Q: What does HSE06 give for PdFeOTe (Pmmn) (spins 90° spiral)?
A: The largest local spin magnetic moment μ_spin is 3.721 μB.

Task: estimate the BEEF-vdW result for Li1 Mn2 P2 Yb1 (P-3m1, trigonal) (remark: not the ground state; doubtful: differences from other cells or methods may come from unequal k-meshes, smearings or other settings; 4f levels left out).
Answer: calculated electronic band gap 0.0 eV